Simulation summary

Compound, Symmetry, Functional, g(EF) [per eV per atom]
VMoS4, "P-6m2, No. 187", r2SCAN+rVV10, 0.12
Y3Ni7Si2, "R-3m, No. 166", r²SCAN, 0.71
ErNi9In2, "P4/mbm, No. 127", r²SCAN, 0.77
Ti2Au6Al, "P4_2/mnm, No. 136", r²SCAN, 0.52
Cu4ScTe4, "I-42m, No. 121", r²SCAN, 0.46
Zr4Ir2N, "Fd-3m, No. 227", r²SCAN, 0.74
Hf6CO, "C2/m, No. 12", r²SCAN, 0.52
Sc5Si4, "Pnma, No. 62", r²SCAN, 0.75
YMgPd4Ga2, "R-3m, No. 166", r²SCAN, 0.38
PuVCl6, C2/m, r2SCAN+U+rVV10, 0.54
V3Zn, Cmmm, r²SCAN, 0.89
CsK2CeBr8, "P2/m, No. 10", r2SCAN+rVV10, 0.14